Computed values

PtRu (space group R-3m, No. 166); DFT (LDA); incompressibility 342 GPa